Relaxed structures from a DFT study of Ag on Ge's site at the perfect screw dislocation in Ge (Fd-3m)

They can include metastable forms and reference structures, such as a clean host or a free molecule. Learned potentials proposed many of the starting structures, and made any amorphous part.

The defect in the dipole's cell (AgGe575, charge +1, net moment 0.1 μB), relaxed in r2SCAN:
576
Lattice="21.2816 -19.7002 2.0054 20.7081 19.7002 -2.014 0 0 16.0607" pbc="T T T"
Ge 30.174 10.248 -1.003
Ge 27.843 9.466 -0.776
Ge 13.866 6.907 -0.665
Ge 13.87 9.367 -0.736
Ge 25.529 6.183 -0.567
Ge 16.187 10.209 -0.59
Ge 23.175 10.283 -0.573
Ge 16.182 12.671 -0.556
Ge 25.486 13.589 -0.611
Ge 18.554 6.138 -0.494
Ge 20.869 6.98 -0.484
Ge 20.857 9.442 -0.529
Ge 23.166 12.747 -0.517
Ge 18.497 13.51 -0.477
Ge 18.588 3.679 -0.346
Ge 18.47 15.969 -0.336
Ge 20.776 16.822 -0.313
Ge 20.706 19.277 -0.051
Ge 14.188 -0.473 0.048
Ge 16.447 0.379 -0.035
Ge 33.696 0.386 -0.004
Ge 40.794 0.403 0.005
Ge 5.835 0.47 0.087
Ge 25.749 -3.669 0.405
Ge 14.113 -2.938 0.375
Ge 5.714 2.92 0.376
Ge 36.093 3.658 0.418
Ge 28.074 -2.835 0.544
Ge 30.238 0.465 0.554
Ge 33.776 2.814 0.594
Ge 8.047 3.672 0.629
Ge 11.825 -6.295 0.749
Ge 11.833 -3.875 0.669
Ge 8.046 6.152 0.731
Ge 30.466 -6.959 0.861
Ge 31.358 6.967 0.881
Ge 10.361 9.423 1.002
Ge 31.357 9.43 0.955
Ge 9.471 -6.989 1.084
Ge 10.361 6.954 1.086
Ge 32.773 -6.121 1.191
Ge 29.013 6.241 1.199
Ge 12.693 10.208 1.218
Ge 32.743 -3.611 1.251
Ge 29.006 3.801 1.278
Ge 26.676 10.285 1.277
Ge 26.674 12.755 1.344
Ge 7.062 -2.775 1.438
Ge 12.753 2.799 1.402
Ge 15.052 6.105 1.389
Ge 24.36 7.005 1.449
Ge 17.361 9.403 1.434
Ge 24.35 9.467 1.417
Ge 15.007 13.494 1.436
Ge 15.071 3.644 1.546
Ge 22.043 6.165 1.531
Ge 17.371 6.942 1.486
Ge 19.678 10.243 1.477
Ge 19.667 12.702 1.524
Ge 21.98 13.545 1.514
Ge 4.749 -3.641 1.564
Ge 35.089 -2.906 1.578
Ge 26.717 2.903 1.587
Ge 10.754 -0.568 1.678
Ge 19.763 2.856 1.697
Ge 22.07 3.703 1.671
Ge 21.948 16.003 1.664
Ge 34.98 -0.449 1.901
Ge 26.684 0.437 1.907
Ge 17.541 -0.452 2.032
Ge 24.408 -0.408 1.987
Ge 2.282 0.437 1.99
Ge 12.97 0.371 1.964
Ge 19.845 0.401 1.976
Ge 37.309 0.384 2.004
Ge 6.973 -0.34 2.118
Ge 20.034 -16.841 2.283
Ge 22.342 -15.987 2.301
Ge 22.237 -3.697 2.301
Ge 17.594 -2.91 2.277
Ge 24.547 -2.852 2.345
Ge 22.32 -13.527 2.439
Ge 19.958 -6.995 2.441
Ge 22.273 -6.156 2.449
Ge 15.285 -3.754 2.384
Ge 37.259 2.831 2.371
Ge 4.542 3.739 2.389
Ge 17.667 -12.751 2.485
Ge 24.636 -12.686 2.513
Ge 17.653 -10.291 2.534
Ge 24.635 -10.224 2.546
Ge 19.972 -9.455 2.488
Ge 15.3 -6.212 2.526
Ge 15.345 -13.581 2.583
Ge 26.958 -6.921 2.617
Ge 10.623 -2.893 2.616
Ge 12.985 -9.498 2.74
Ge 26.953 -9.381 2.684
Ge 12.986 -7.046 2.744
Ge 29.315 -3.648 2.68
Ge 32.557 3.68 2.695
Ge 29.296 -6.123 2.809
Ge 9.201 3.007 2.762
Ge 32.546 6.14 2.826
Ge 30.174 10.266 3.019
Ge 9.102 0.598 3.05
Ge 30.088 0.634 3.114
Ge 33.973 -7.031 3.204
Ge 8.297 -6.131 3.162
Ge 11.55 6.114 3.164
Ge 8.313 -3.656 3.284
Ge 31.63 -2.87 3.33
Ge 30.2 3.048 3.253
Ge 11.553 3.644 3.312
Ge 27.849 7.006 3.268
Ge 13.865 9.399 3.278
Ge 27.846 9.472 3.26
Ge 13.873 6.933 3.352
Ge 16.188 10.218 3.423
Ge 23.172 10.274 3.439
Ge 25.481 13.575 3.391
Ge 18.546 6.13 3.518
Ge 25.527 6.195 3.454
Ge 20.863 6.974 3.527
Ge 20.853 9.435 3.483
Ge 16.178 12.678 3.455
Ge 23.163 12.735 3.493
Ge 18.494 13.516 3.538
Ge 36.268 -3.745 3.579
Ge 3.542 -2.838 3.63
Ge 16.263 2.82 3.614
Ge 25.544 3.735 3.587
Ge 38.58 -2.908 3.693
Ge 23.238 2.89 3.702
Ge 18.576 3.67 3.664
Ge 18.467 15.976 3.682
Ge 20.773 16.825 3.706
Ge 27.948 -0.344 3.915
Ge 38.535 -0.451 3.955
Ge 3.377 -0.395 3.987
Ge 21.009 -0.422 4.012
Ge 16.309 0.372 3.988
Ge 23.296 0.435 3.975
Ge 33.983 0.386 4.042
Ge 40.835 0.402 3.999
Ge 20.699 19.278 3.996
Ge 13.989 -0.488 4.098
Ge 5.634 0.459 4.065
Ge 23.518 -16.809 4.282
Ge 18.866 -16.024 4.328
Ge 18.763 -3.728 4.302
Ge 21.07 -2.877 4.276
Ge 18.791 -6.187 4.442
Ge 25.746 -3.645 4.42
Ge 14.11 -2.937 4.389
Ge 31.779 -0.574 4.357
Ge 5.711 2.921 4.393
Ge 36.071 3.65 4.443
Ge 18.836 -13.563 4.471
Ge 25.807 -13.504 4.523
Ge 21.152 -12.719 4.457
Ge 21.143 -10.258 4.498
Ge 23.462 -9.418 4.538
Ge 16.476 -7.024 4.522
Ge 23.454 -6.955 4.483
Ge 28.064 -2.787 4.535
Ge 14.172 -12.774 4.64
Ge 16.483 -9.483 4.559
Ge 25.774 -6.112 4.578
Ge 11.777 -3.687 4.646
Ge 33.751 2.81 4.598
Ge 28.129 -12.687 4.694
Ge 14.166 -10.32 4.701
Ge 28.13 -10.23 4.707
Ge 7.99 3.859 4.683
Ge 11.779 -6.166 4.751
Ge 8.002 6.277 4.761
Ge 30.469 -6.987 4.882
Ge 31.353 6.968 4.898
Ge 30.46 -9.448 4.959
Ge 10.366 9.425 5.018
Ge 31.354 9.431 4.969
Ge 9.464 -6.967 5.111
Ge 10.357 6.965 5.095
Ge 32.823 -6.293 5.208
Ge 29.031 6.183 5.25
Ge 32.83 -3.872 5.275
Ge 12.697 10.2 5.264
Ge 26.66 10.308 5.291
Ge 7.072 -2.817 5.419
Ge 12.764 2.761 5.449
Ge 29.028 3.718 5.356
Ge 15.049 6.096 5.404
Ge 17.36 9.401 5.448
Ge 24.345 9.469 5.434
Ge 26.658 12.766 5.362
Ge 22.035 6.17 5.545
Ge 17.37 6.938 5.502
Ge 24.35 7.008 5.467
Ge 19.68 10.242 5.491
Ge 19.669 12.704 5.537
Ge 15.014 13.484 5.461
Ge 21.987 13.547 5.526
Ge 4.754 -3.664 5.564
Ge 35.108 -2.934 5.598
Ge 26.707 2.924 5.607
Ge 15.08 3.627 5.567
Ge 9.067 0.551 5.692
Ge 19.755 2.86 5.708
Ge 22.061 3.712 5.684
Ge 21.956 16.008 5.676
Ge 26.79 0.472 5.909
Ge 17.538 -0.454 5.998
Ge 35.184 -0.472 5.955
Ge 6.851 -0.389 5.981
Ge 24.486 -0.39 6.005
Ge 19.823 0.404 5.964
Ge 37.443 0.375 6.025
Ge 12.854 0.326 6.129
Ge 2.287 0.434 6.058
Ge 20.047 -16.845 6.296
Ge 22.352 -15.995 6.313
Ge 22.245 -3.691 6.319
Ge 17.585 -2.908 6.283
Ge 15.28 -3.756 6.402
Ge 24.555 -2.838 6.368
Ge 37.278 2.82 6.376
Ge 4.54 3.738 6.402
Ge 22.328 -13.535 6.453
Ge 17.661 -12.752 6.504
Ge 24.642 -12.693 6.527
Ge 19.97 -9.453 6.507
Ge 19.96 -6.993 6.46
Ge 15.3 -6.214 6.533
Ge 22.275 -6.151 6.467
Ge 15.343 -13.59 6.608
Ge 17.652 -10.292 6.552
Ge 24.633 -10.234 6.56
Ge 26.95 -6.955 6.624
Ge 9.2 2.876 6.63
Ge 12.979 -9.489 6.727
Ge 26.958 -9.42 6.691
Ge 12.977 -7.03 6.709
Ge 29.268 -3.672 6.664
Ge 32.51 3.644 6.724
Ge 29.274 -6.141 6.813
Ge 10.625 -3.02 6.779
Ge 32.525 6.118 6.838
Ge 31.726 -0.629 6.961
Ge 30.172 10.259 7.033
Ge 10.725 -0.61 7.063
Ge 8.277 -6.126 7.188
Ge 31.621 -3.041 7.203
Ge 11.529 6.109 7.173
Ge 33.983 -7.05 7.272
Ge 8.274 -3.656 7.333
Ge 11.512 3.636 7.296
Ge 27.828 7.044 7.258
Ge 13.87 9.366 7.298
Ge 27.835 9.491 7.26
Ge 30.19 2.897 7.356
Ge 13.866 6.907 7.367
Ge 16.187 10.208 7.441
Ge 25.487 13.585 7.42
Ge 18.555 6.14 7.538
Ge 25.52 6.198 7.468
Ge 20.871 6.981 7.548
Ge 20.857 9.442 7.503
Ge 23.176 10.282 7.459
Ge 16.181 12.669 7.477
Ge 23.166 12.746 7.514
Ge 36.279 -3.758 7.6
Ge 3.562 -2.844 7.637
Ge 16.285 2.829 7.642
Ge 25.535 3.74 7.61
Ge 18.496 13.508 7.555
Ge 38.582 -2.912 7.718
Ge 23.227 2.893 7.712
Ge 18.591 3.682 7.687
Ge 18.468 15.967 7.7
Ge 20.774 16.82 7.719
Ge 33.847 0.314 7.908
Ge 38.544 -0.46 8.013
Ge 3.511 -0.395 8.016
Ge 20.973 -0.421 8.01
Ge 27.828 -0.396 8.013
Ge 16.453 0.383 7.998
Ge 23.268 0.436 7.96
Ge 40.818 0.404 8.037
Ge 20.699 19.275 7.993
Ge 14.194 -0.47 8.081
Ge 5.831 0.468 8.118
Ge 30.035 0.57 8.242
Ge 23.515 -16.808 8.309
Ge 18.872 -16.021 8.338
Ge 18.753 -3.725 8.313
Ge 21.058 -2.876 8.286
Ge 25.744 -3.667 8.432
Ge 14.115 -2.934 8.406
Ge 5.712 2.918 8.407
Ge 36.069 3.622 8.441
Ge 18.842 -13.563 8.482
Ge 25.81 -13.504 8.547
Ge 21.155 -12.721 8.468
Ge 21.144 -10.262 8.511
Ge 16.464 -7.027 8.538
Ge 23.451 -6.963 8.498
Ge 18.779 -6.186 8.456
Ge 16.472 -9.488 8.574
Ge 23.46 -9.423 8.551
Ge 25.77 -6.13 8.588
Ge 28.061 -2.825 8.569
Ge 33.754 2.753 8.571
Ge 14.149 -12.772 8.654
Ge 14.146 -10.303 8.712
Ge 11.835 -3.871 8.701
Ge 8.045 3.67 8.66
Ge 28.123 -12.668 8.76
Ge 28.126 -10.217 8.751
Ge 11.826 -6.29 8.781
Ge 8.045 6.15 8.761
Ge 30.463 -6.982 8.889
Ge 31.353 6.971 8.916
Ge 30.462 -9.445 8.973
Ge 10.358 9.42 9.033
Ge 31.359 9.433 8.986
Ge 9.471 -6.981 9.118
Ge 10.359 6.952 9.118
Ge 32.788 -6.204 9.227
Ge 28.999 6.277 9.242
Ge 32.789 -3.744 9.3
Ge 28.994 3.857 9.322
Ge 12.692 10.196 9.263
Ge 26.676 10.289 9.32
Ge 12.754 2.802 9.433
Ge 15.052 6.11 9.423
Ge 26.674 12.759 9.38
Ge 7.062 -2.775 9.47
Ge 17.371 6.944 9.518
Ge 24.359 7.009 9.489
Ge 17.361 9.404 9.467
Ge 24.35 9.471 9.452
Ge 19.678 10.243 9.51
Ge 15.005 13.487 9.473
Ge 21.98 13.544 9.545
Ge 4.749 -3.644 9.594
Ge 35.102 -2.941 9.607
Ge 26.715 2.917 9.613
Ge 15.072 3.647 9.579
Ge 22.043 6.167 9.566
Ge 19.666 12.702 9.557
Ge 10.756 -0.565 9.708
Ge 19.766 2.858 9.732
Ge 22.073 3.706 9.71
Ge 21.946 16.003 9.696
Ge 35.01 -0.491 9.92
Ge 26.635 0.452 9.943
Ge 24.377 -0.397 10.02
Ge 2.277 0.434 10.028
Ge 12.972 0.374 9.995
Ge 19.848 0.403 10.02
Ge 37.316 0.37 10.016
Ge 17.544 -0.451 10.07
Ge 6.972 -0.34 10.149
Ge 20.04 -16.841 10.315
Ge 22.344 -15.987 10.332
Ge 22.232 -3.699 10.327
Ge 17.595 -2.909 10.31
Ge 15.287 -3.752 10.415
Ge 24.536 -2.846 10.368
Ge 37.254 2.819 10.396
Ge 4.541 3.736 10.421
Ge 22.322 -13.528 10.47
Ge 17.655 -12.766 10.514
Ge 24.635 -12.689 10.542
Ge 19.965 -9.462 10.518
Ge 19.954 -7 10.47
Ge 22.268 -6.158 10.478
Ge 15.334 -13.608 10.608
Ge 17.647 -10.303 10.564
Ge 24.633 -10.229 10.575
Ge 26.953 -6.932 10.642
Ge 15.3 -6.21 10.557
Ge 10.624 -2.89 10.647
Ge 26.948 -9.388 10.712
Ge 29.305 -3.671 10.691
Ge 32.552 3.634 10.704
Ge 12.985 -9.495 10.771
Ge 12.987 -7.044 10.775
Ge 29.286 -6.138 10.829
Ge 30.125 0.569 10.826
Ge 9.2 3.009 10.793
Ge 32.546 6.105 10.842
Ge 9.102 0.599 11.079
Ge 30.176 10.264 11.051
Ge 8.298 -6.127 11.195
Ge 30.206 2.969 11.226
Ge 11.549 6.117 11.196
Ge 33.974 -7.048 11.256
Ge 8.314 -3.652 11.316
Ge 31.63 -2.943 11.285
Ge 11.552 3.645 11.343
Ge 27.856 7.003 11.322
Ge 13.863 9.401 11.32
Ge 27.848 9.47 11.305
Ge 13.872 6.935 11.389
Ge 25.482 13.576 11.426
Ge 25.531 6.194 11.492
Ge 20.853 9.435 11.516
Ge 16.187 10.217 11.458
Ge 23.171 10.275 11.474
Ge 16.176 12.677 11.492
Ge 23.163 12.737 11.526
Ge 36.26 -3.753 11.624
Ge 16.264 2.82 11.646
Ge 25.559 3.733 11.625
Ge 18.546 6.131 11.55
Ge 20.863 6.974 11.561
Ge 18.491 13.517 11.571
Ge 38.57 -2.91 11.729
Ge 3.542 -2.841 11.662
Ge 23.251 2.889 11.739
Ge 18.577 3.67 11.698
Ge 18.461 15.979 11.716
Ge 20.768 16.825 11.738
Ge 28.011 -0.339 11.867
Ge 38.488 -0.455 12.002
Ge 3.377 -0.395 12.022
Ge 33.928 0.338 12.025
Ge 16.31 0.372 12.022
Ge 23.315 0.434 12.032
Ge 40.803 0.396 12.043
Ge 20.687 19.28 12.027
Ge 31.724 -0.649 12.144
Ge 13.989 -0.487 12.13
Ge 21.023 -0.42 12.058
Ge 5.634 0.458 12.099
Ge 23.517 -16.811 12.315
Ge 18.766 -3.729 12.333
Ge 21.074 -2.878 12.308
Ge 18.857 -16.03 12.356
Ge 25.743 -3.644 12.432
Ge 14.111 -2.937 12.42
Ge 5.712 2.922 12.425
Ge 18.833 -13.568 12.499
Ge 21.148 -12.723 12.486
Ge 21.141 -10.26 12.527
Ge 23.453 -6.956 12.51
Ge 18.791 -6.189 12.472
Ge 28.057 -2.783 12.535
Ge 36.056 3.635 12.467
Ge 25.807 -13.505 12.553
Ge 16.479 -9.489 12.588
Ge 23.46 -9.42 12.566
Ge 16.475 -7.027 12.551
Ge 25.772 -6.113 12.601
Ge 33.741 2.774 12.617
Ge 14.165 -12.788 12.664
Ge 28.128 -12.69 12.726
Ge 14.164 -10.331 12.728
Ge 28.128 -10.231 12.737
Ge 11.777 -3.686 12.677
Ge 7.991 3.859 12.715
Ge 11.781 -6.166 12.782
Ge 8.002 6.28 12.793
Ge 30.46 -6.985 12.91
Ge 31.364 6.946 12.919
Ge 30.456 -9.449 12.99
Ge 31.357 9.415 12.994
Ge 9.465 -6.968 13.143
Ge 10.356 6.97 13.127
Ge 10.364 9.433 13.051
Ge 32.806 -6.28 13.248
Ge 32.788 -3.848 13.303
Ge 29.06 6.116 13.277
Ge 12.69 10.218 13.302
Ge 26.662 10.306 13.329
Ge 29.083 3.62 13.382
Ge 15.048 6.093 13.435
Ge 26.658 12.766 13.397
Ge 7.072 -2.816 13.451
Ge 12.762 2.76 13.479
Ge 17.368 6.936 13.534
Ge 24.352 7.005 13.501
Ge 17.361 9.4 13.479
Ge 24.345 9.467 13.466
Ge 19.679 10.242 13.522
Ge 15.01 13.492 13.495
Ge 4.755 -3.662 13.597
Ge 35.075 -2.934 13.635
Ge 26.738 2.903 13.637
Ge 15.078 3.624 13.597
Ge 22.037 6.168 13.578
Ge 19.67 12.705 13.567
Ge 21.986 13.549 13.557
Ge 9.069 0.552 13.721
Ge 19.758 2.858 13.74
Ge 22.066 3.708 13.717
Ge 21.957 16.011 13.706
Ge 26.915 0.456 13.935
Ge 17.541 -0.456 14.032
Ge 35.037 -0.479 14.031
Ge 6.854 -0.388 14.012
Ge 24.568 -0.391 14.044
Ge 19.827 0.401 14.002
Ge 2.281 0.434 14.091
Ge 37.343 0.364 14.077
Ge 12.85 0.325 14.159
Ge 20.036 -16.847 14.326
Ge 22.345 -16 14.344
Ge 22.256 -3.687 14.348
Ge 17.588 -2.911 14.315
Ge 15.281 -3.758 14.433
Ge 24.573 -2.842 14.396
Ge 37.257 2.817 14.408
Ge 4.539 3.739 14.433
Ge 22.324 -13.536 14.482
Ge 17.655 -12.758 14.531
Ge 19.969 -9.455 14.536
Ge 19.962 -6.992 14.49
Ge 22.28 -6.15 14.496
Ge 15.337 -13.601 14.634
Ge 24.641 -12.697 14.558
Ge 17.651 -10.295 14.581
Ge 24.631 -10.234 14.589
Ge 26.944 -6.954 14.65
Ge 15.3 -6.217 14.563
Ge 26.957 -9.424 14.721
Ge 12.977 -7.035 14.738
Ge 29.236 -3.668 14.662
Ag 31.547 -0.419 14.693
Ge 9.201 2.876 14.661
Ge 12.979 -9.496 14.754
Ge 29.27 -6.145 14.846
Ge 10.624 -3.02 14.809
Ge 32.541 3.636 14.763
Ge 32.533 6.112 14.867
Ge 10.722 -0.611 15.094
Ge 8.277 -6.127 15.219
Ge 31.54 -2.915 15.171
Ge 11.529 6.11 15.203
Ge 33.97 -7.019 15.312
Ge 11.512 3.636 15.326
Ge 27.846 7.008 15.274
Ge 8.274 -3.657 15.364
Ge 30.262 2.771 15.403
Ge 36.261 -3.75 15.633
Ge 25.551 3.722 15.634
Ge 3.562 -2.841 15.667
Ge 16.282 2.825 15.669
Ge 23.239 2.886 15.741
Ge 38.569 -2.91 15.751
Ge 38.504 -0.456 16.041
Ge 3.516 -0.392 16.043
Ge 20.997 -0.422 16.038
Ge 23.308 0.427 15.984
Ge 27.981 -0.395 16.079
Ge 23.513 -16.806 16.339
Ge 18.759 -3.723 16.344
Ge 21.068 -2.877 16.316
Ge 18.861 -16.028 16.368
Ge 18.835 -13.566 16.512
Ge 21.152 -12.724 16.497
Ge 21.142 -10.262 16.541
Ge 23.452 -6.962 16.529
Ge 18.783 -6.185 16.486
Ge 25.81 -13.5 16.578
Ge 16.475 -9.486 16.604
Ge 23.461 -9.424 16.581
Ge 16.466 -7.026 16.568
Ge 25.775 -6.132 16.619
Ge 14.155 -12.771 16.682
Ge 14.148 -10.303 16.741
Ge 28.124 -12.663 16.791
Ge 28.128 -10.207 16.783
Ge 30.465 -9.432 17.007
